r²SCAN+rVV10 run on W(110) (clean surface), surface W atom (bonded to 10 W, and to 2 C and Ru of the adsorbate; 0.1 Å below the adsorbate-free surface's top heavy atom) beside reacted tricarbonyl(1,3-cyclohexadiene)ruthenium (split into C8H8O2Ru (on W) and CO (on W)), coverage 0.88 per nm² (remark: other products may be lower) finished: lower end of the W–W bond-length range = 2.65 Å, upper end of the W–W bond-length range = 3.25 Å, min. W-C bond length (C in adsorbate) = 2.28 Å, max. W-C bond length (substrate-adsorbate) = 2.32 Å, W(surface)-Ru(adsorbate) bond distance = 2.52 Å